First-principles data

cubic Pd₇La (Fm-3m)
functional: r²SCAN
elastic constant (C11): 170 GPa
elastic constant (C12): 133 GPa
elastic constant (C44): 63.8 GPa

orthorhombic Al₃CuIr₂Zr₂Hf (Amm2)
functional: r²SCAN
formation energy: -0.82 eV per atom